DFT results

At the DFT-r2SCAN level, F on an interstitial site of the Al-terminated θ-CuAl2(001) / N-terminated WC-type TaN(0001) coincidence interface (most energetically favourable site, 1 impurity atom per 1.08 nm², cell matching 3:15, misorientation 15°, strain on TaN 0.1%/-3.7%) (remark: an idealized interface, with no sites tried inside the TaN) shows a solute-to-nearest-Al distance for the F solute of 1.90 Å and a Voronoi cell volume of the F solute of 13.7 Å³.